First-principles data

Boltzmann equation in PET-MAD, on a structure that the potential relaxed and DFT didn't predicts that CdZn2As2 [No. 137] (temperature: 300) has an average phonon linewidth as a percentage of frequency at 300 K from a BTE calculation with a machine learning potential (MLP) of 17.58 %.

r2SCAN+rVV10 gives ordered HgTa0.5Nb0.5HS2 [No. 187] an enthalpy of formation of -0.78 eV atom⁻¹.

r2SCAN+U predicts that Ba2MoO4 [No. 71] (remark: the magnetic order is undecided) has a maximum local magnetic moment of 1.08 μB, a magnetization of 0.00 T and a magnitude of the spin polarization at the Fermi level of 0.00 %.

HSE gives ZrOS [R-3m] a Δn at 193 nm (HSE06 bands) of 0.305 and a 193 nm refractive index calculated with the HSE06 hybrid functional of 2.28.

HSE gives ScIn(OCN)2(OH)4 [No. 1] a net magnetization of 0.00 μB/atom.

r²SCAN gives PbBi6O12 [No. 2] an enthalpy of formation of -1.16 eV atom⁻¹.

r2SCAN+rVV10 predicts that Ge10Te3 [Im-3] has a net magnetization of 0.00 μB/atom.

r²SCAN predicts that Ge3Sb4Se9S3 [R3c] has an enthalpy of formation of -0.26 eV atom⁻¹.